Computed values

supported Au6 cluster on low-cristobalite SiO$_2$(101) covered with OSiMe3 at 2.4 groups/nm² and OH at 2.4 groups/nm², lowest-lying isomer found, unreacted with the support
functional: rev-vdW-DF2
remark: the same calculation in r2SCAN+rVV10 missed its lab check; may include a change of the surface itself; an atom lies within the surface
formation energy per atom with respect to bulk metal: 1.21 eV
average energy per atom needed to remove all atoms of the cluster from the surface to vacuum as free atoms: 2.16 eV
dissociation energy into adsorbed 4-atom and 2-atom clusters: 1.49 eV
dissociation energy into adsorbed 3-atom and 3-atom clusters: 3.18 eV